First-principles data

Q: What does rev-vdW-DF2//r2SCAN+rVV10 give for the reaction O-H* + Si2Cl6 + NMe3 → O-Si(SiCl3)Cl2* + NMe3·HCl (first ligand exchange; SiCl3 = trichlorosilyl) on α-cristobalite SiO2(101) surface with 4.9 single silanol groups/nm² (cell area 1.63 nm²) (remark: not checked against measurements)?
A: The energy of co-adsorbing both molecules before reaction, negative if bound is -1.44 eV and the ΔE_rxn (separated reactants → separated products, best site found) is -1.30 eV.